Computed values

- Ba<sub>3</sub>Lu<sub>2</sub>O<sub>6</sub> (I4/mmm, #139): r2SCAN-L m<sub>e</sub>* 1.17 m_e